DFT results

- Rh₅NiIn₆ [P2/m]: PBEsol (remark: without LO-TO splitting) highest zone-center phonon frequency 207 cm⁻¹
- Sr₃Zn₂Sn₂ [Immm]: PET-OMat-S (machine-learned potential) (remark: without LO-TO splitting) highest zone-center phonon frequency 188 cm⁻¹
- Pt₄CuGa [C2/m]: PBEsol (remark: without LO-TO splitting) highest zone-center phonon frequency 237 cm⁻¹
- Ni3Cu2Ga [Cmmm]: MACE-MPA-0 (machine-learned potential) (remark: without LO-TO splitting) highest zone-center phonon frequency 246 cm⁻¹
- AuAg₃In₈ [Pm3̄m]: PBEsol (remark: without LO-TO splitting) highest zone-center phonon frequency 153 cm⁻¹
- AuInTe₂ [I4̄2m]: MACE-MPA-0+D3(BJ) (machine-learned potential) (remark: without LO-TO splitting) highest zone-center phonon frequency 195 cm⁻¹
- Ta₄Nb₄Mo [I4/mmm]: PBEsol (remark: without LO-TO splitting) highest zone-center phonon frequency 203 cm⁻¹
- Y₆BSe₃S₂ [C2/m]: PBEsol (remark: without LO-TO splitting) highest zone-center phonon frequency 446 cm⁻¹
- Li₂MnTeO₆ [C2]: PBEsol (remark: without LO-TO splitting) highest zone-center phonon frequency 666 cm⁻¹
- Zn₅S₄Te [I4̄]: MACE-MPA-0 (machine-learned potential) (remark: without LO-TO splitting) highest zone-center phonon frequency 288 cm⁻¹
- GeAsSe [C2/m]: rVV10 (remark: without LO-TO splitting) highest zone-center phonon frequency 280 cm⁻¹
- RaPbTeO6 [P312]: PET-MAD-S 1.6 (machine-learned potential) (remark: without LO-TO splitting) highest zone-center phonon frequency 637 cm⁻¹
- Rh₂AgSi [P4/mmm]: MACE-MPA-0 (machine-learned potential) (remark: without LO-TO splitting) highest zone-center phonon frequency 301 cm⁻¹
- Cs2ThH2S4 [P-1]: PBEsol (remark: without LO-TO splitting) highest zone-center phonon frequency 2502 cm⁻¹
- Ti₂Co₂Al [P4/mbm]: MACE-MPA-0 (machine-learned potential) (remark: without LO-TO splitting) highest zone-center phonon frequency 274 cm⁻¹
- YAuAgAl [F4̄3m]: PBEsol (remark: without LO-TO splitting) highest zone-center phonon frequency 202 cm⁻¹
- SrZnIn2Sn [I4mm]: PET-OMat-S (machine-learned potential) (remark: without LO-TO splitting) highest zone-center phonon frequency 182 cm⁻¹
- Rh₂Ni₃ [R3̄m]: SevenNet-l3i5 (machine-learned potential) (remark: without LO-TO splitting) highest zone-center phonon frequency 299 cm⁻¹
- AgCu₂ [P3₁12]: EAM (force field) (remark: without LO-TO splitting) highest zone-center phonon frequency 220 cm⁻¹
- InBP2 [P3m1]: PBEsol (remark: without LO-TO splitting) highest zone-center phonon frequency 696 cm⁻¹
- La₂PdO₂ [I4/mmm]: MACE-MPA-0 (machine-learned potential) (remark: without LO-TO splitting) highest zone-center phonon frequency 402 cm⁻¹
- Y4CuIn [P21/m]: PBEsol (remark: without LO-TO splitting) highest zone-center phonon frequency 190 cm⁻¹
- MgCd₂Zn₂Se₅ [R3m]: PBEsol (remark: without LO-TO splitting) highest zone-center phonon frequency 308 cm⁻¹
- Y₅ZrSb₆ [C2/m]: PBEsol (remark: without LO-TO splitting) highest zone-center phonon frequency 187 cm⁻¹
- InAlSe₂ [I4/mcm]: SG4 (remark: without LO-TO splitting) highest zone-center phonon frequency 426 cm⁻¹
- In₃SnBi [P2₁/m]: r²SCAN (remark: without LO-TO splitting) highest zone-center phonon frequency 115 cm⁻¹
- CaCu2GeSe4 [I-42m]: PBEsol (remark: without LO-TO splitting) highest zone-center phonon frequency 268 cm⁻¹
- CoPtCu₄ [P3̄m1]: PET-OMat-S (machine-learned potential) (remark: without LO-TO splitting) highest zone-center phonon frequency 261 cm⁻¹
- HgZn₂Te₃ [P3m1]: PBEsol (remark: without LO-TO splitting) highest zone-center phonon frequency 187 cm⁻¹
- TaW₂Mo₄ [I4mm]: PET-MAD-S 1.6 (machine-learned potential) (remark: without LO-TO splitting) highest zone-center phonon frequency 234 cm⁻¹
- Sr₅CaZn₆ [Cmmm]: PET-MAD-S 1.6 (machine-learned potential) (remark: without LO-TO splitting) highest zone-center phonon frequency 152 cm⁻¹
- CsRbAuCl [R3m]: PET-OMAD-S (machine-learned potential) (remark: without LO-TO splitting) highest zone-center phonon frequency 110 cm⁻¹